Simulation summary

Mo adatom on Si/Mo(321) at a precoverage of 16.2 Si per nm², supercell area of 1.11 nm² by rev-vdW-DF2 (remark: the surface itself rearranges; the layer rearranges into a higher form than its reference, and a lower one may exist) -> net QTAIM charge on the adsorbate 0.10 e, work-function difference between the surface with and without the adsorbate -0.10 eV, wavenumber of the stiffest harmonic adsorbate mode 222 1/cm
atomic C adsorbed on Ru(0001) by rev-vdW-DF2 -> net QTAIM charge on the adsorbate -0.63 e, adsorption-induced work function shift Δφ for a surface area of 1.02 nm² per adsorbate 0.09 eV, wavenumber of the stiffest harmonic adsorbate mode 565 1/cm